LaNi2PC in Cmcm, No. 63 | vdW-DF2 | formation enthalpy: -0.42 eV/atom
SnReS3Se in P3m1 | r2SCAN+D3(BJ) | formation enthalpy: -0.26 eV/atom
In8PAs5Sb2 in R3m, No. 160 | DFT (LDA) (remark: doubtful: it includes the strain energy of another functional's geometry) | formation enthalpy: -0.15 eV/atom
CuAgZnSiTe4 in I-4, No. 82 | DFT (LDA) | formation enthalpy: -0.11 eV/atom
Mg2CdZnS4 in R3m, No. 160 | DFT-r2SCAN | formation enthalpy: -1.27 eV/atom
HfGe5N8 in F-43m | SevenNet-0 (machine-learned potential) | formation enthalpy: -0.22 eV/atom
Hf4AuC2P in P-6m2 | PET-OMat-S (machine-learned potential) | formation enthalpy: -0.96 eV/atom
SrZnF4 in I41/a, No. 88 | PBEsol+D3 (remark: doubtful: it includes the strain energy of another functional's geometry) | formation enthalpy: -3.13 eV/atom
VTa4MoC6 in P-3m1, No. 164 | DFT-PBEsol | formation enthalpy: -0.51 eV/atom
Ti2HfCN2 in Imm2, No. 44 | PET-OMAD-S (machine-learned potential) | formation enthalpy: -1.65 eV/atom
BaMgAg2 in R-3m, No. 166 | AM05 | formation enthalpy: -0.23 eV/atom
V4W in I4/m, No. 87 | DFT-HSE06 | formation enthalpy: -0.03 eV/atom
Zn2Cd2SeTe3 in Amm2, No. 38 | DFT-PBEsol | formation enthalpy: -0.42 eV/atom
CsAgSnCl6 in P312, No. 149 | DFT-r2SCAN | formation enthalpy: -1.33 eV/atom
Cs2PbSb2 in Ibam, No. 72 | DFT-r2SCAN | formation enthalpy: -0.44 eV/atom
IrPtAl2 in Fm-3m, No. 225 | DFT-HSE06 | formation enthalpy: -1.03 eV/atom
V3S5Se in P3m1, No. 156 | optPBE-vdW | formation enthalpy: -0.97 eV/atom
Al2In in C2/m | RPA@r2SCAN (remark: doubtful: it includes the strain energy of another functional's geometry) | formation enthalpy: 0.13 eV/atom
marcasite-type OsP2 | SevenNet-l3i5 (machine-learned potential) | formation enthalpy: -0.54 eV/atom; vs measured: formation enthalpy = -33 kcal/mol, or -0.477 eV/atom (298 K)
Nb3Mo5 in Cmmm, No. 65 | DFT-PBEsol | formation enthalpy: -0.11 eV/atom
VNbN2 in Pmm2, No. 25 | DFT-HSE06 (remark: doubtful: it includes the strain energy of another functional's geometry) | formation enthalpy: -1.23 eV/atom
Sc2InGaO6 in P-3m1, No. 164 | DFT-r2SCAN | formation enthalpy: -2.71 eV/atom
ilmenite-type ZnTiO3 | DFT-r2SCAN | formation enthalpy: -2.66 eV/atom; vs measured: formation enthalpy = -309.1 kcal/mol (298 K)
Nb3Ti4Mo in P4/mmm, No. 123 | DFT-HSE06 (remark: doubtful: it includes the strain energy of another functional's geometry) | formation enthalpy: 0.12 eV/atom